DFT results

At the HSE06 ΔSCF on r2SCAN+rVV10 geometries level, an Al atom (bonded to 3 Cl, and to O of the surface) of intact adsorbed AlCl3 on hydroxylated α-cristobalite SiO₂(101) (single silanols, 4.9 OH/nm²) (coverage 0.61 × 10¹⁴ cm⁻²) (remark: its lab check passed, but had no case like this; its calibration, in a metal, may not carry over) shows an Al 2p3/2 BE (vs. E_vac of the adsorbate-free surface, one-point calibration to experiment) of 81.03 eV.

At the HSE06 ΔSCF on r2SCAN+rVV10 geometries level, a surface Al atom (bonded to 4 O, and to F of the adsorbate; 1.1 Å below the adsorbate-free surface's top heavy atom) beside reacted HF (split into F (on Al) and H (on O)) on amorphous Al2O3 with 7.2 OH per nm² (coverage 0.90 per nm²) (remark: its lab check passed, but had no case like this; one small patch, and a learned potential made the glass; the surface is metastable, as it has a lower form; its calibration, in a metal, may not carry over; other products may be lower) shows an Al 2p3/2 BE (vs. E_vac of the adsorbate-free surface, one-point calibration to experiment) of 79.98 eV.

At the PBEsol ΔSCF on r2SCAN+rVV10 geometries level, a surface Al atom (bonded to 6 Ru and 4 Al, and to B of the adsorbate; level with the adsorbate-free surface's top heavy atom) beside intact adsorbed BH3 on bare, unpassivated (110) RuAl (coverage 1.00 × 10¹⁴ cm⁻²) (remark: its lab check passed, but had no case like this; partly dissociated, with a bond stretched by over 18%; its calibration, in a metal, may not carry over) shows an EB(Al 2p3/2) (EF = 0, calibrated to one experimental line) of 71.98 eV.

According to PBEsol ΔSCF on r2SCAN+rVV10 geometries, a surface Al atom (bonded to 6 Ni and 4 Al, and to S of the adsorbate; level with the adsorbate-free surface's top heavy atom; one of 2 alike) beside adsorbed atomic S on bare, unpassivated (110) NiAl (coverage 1.08 × 10¹⁴ cm⁻²) (remark: its lab check passed, but had no case like this; its calibration, in a metal, may not carry over) has an EB(Al 2p3/2) (EF = 0, calibrated to one experimental line) of 72.81 eV.